Q: What does r2SCAN meta-GGA give for BAs (space group F-43m) (under a constant hydrostatic tension of 2 GPa, in tension along [111], other stresses relaxed, stress and strain counted from the hydrostatic state)?
A: The relative change in volume ΔV/V0 under 1% tensile strain is 0.8 %, the relative change in volume ΔV/V0 under 2.5% tensile strain is 2.1 %, the relative change in volume ΔV/V0 under 5% tensile strain is 4.3 %, the relative change in volume ΔV/V0 under 7.5% tensile strain is 6.6 %, the relative change in volume ΔV/V0 under 10% tensile strain is 9.0 % and the relative change in volume ΔV/V0 under 12.5% tensile strain is 11.3 %.

Task: estimate the r2SCAN meta-GGA result for an ordered alloy with Ge on 1 of 16 W sites in W (space group Im-3m) (neutral W15Ge cell of symmetry Pm-3m, in tension along [100], other stresses relaxed).
Answer: relative change in volume ΔV/V0 under 15% tensile strain 4.2 %, relative change in volume ΔV/V0 under 16.2% tensile strain 4.3 % and relative change in volume ΔV/V0 under 17.5% tensile strain 4.3 %

Q: What does r2SCAN meta-GGA give for Ru (space group Fm-3m, cubic) (pulled along [111] under a steady isostatic pressure of 8 GPa, otherwise free to deform, stress and strain zeroed after pressurization) (remark: past the first instability in r2SCAN)?
A: The relative change in volume ΔV/V0 under 5% tensile strain is 3.2 %, the relative change in volume ΔV/V0 under 7.5% tensile strain is 5.0 %, the relative change in volume ΔV/V0 under 10% tensile strain is 6.8 %, the relative change in volume ΔV/V0 under 12.5% tensile strain is 8.4 %, the relative change in volume ΔV/V0 under 15% tensile strain is 10.1 % and the relative change in volume ΔV/V0 under 17.5% tensile strain is 11.8 %.

Q: What does r2SCAN meta-GGA give for Nb (space group Im-3m, cubic) (fully relaxed (110)[001] shear deformation) (remark: the structure may change to another form before the highest stress; past the first instability in r2SCAN)?
A: The change in volume when sheared to 35% strain is 3.1 %, the change in volume when sheared to 38.5% strain is 3.8 %, the change in volume when sheared to 40.2% strain is 4.0 % and the change in volume when sheared to 42% strain is 4.4 %.

Task: estimate the r2SCAN meta-GGA result for WC (space group P-6m2, hexagonal) (WC prototype, [0001] compression, all other stresses zero).
Answer: (V − V0)/V0 at 12% strain in compression -6.8 %, (V − V0)/V0 at 14% strain in compression -7.7 %, (V − V0)/V0 at 16% strain in compression -8.3 %, (V − V0)/V0 at 18% strain in compression -8.0 %, (V − V0)/V0 at 19% strain in compression -7.0 % and (V − V0)/V0 at 20% strain in compression -5.7 %

Task: estimate the r2SCAN meta-GGA result for Ti5Si3 (space group P63/mcm, hexagonal) (Mn5Si3-type, uniaxial tension along [0001], other stress components relaxed) (remark: run without spin, though a magnetic state lies lower at the highest stress; past the first instability in r2SCAN).
Answer: relative change in volume ΔV/V0 under 25% tensile strain 16.7 % and relative change in volume ΔV/V0 under 27.5% tensile strain 17.5 %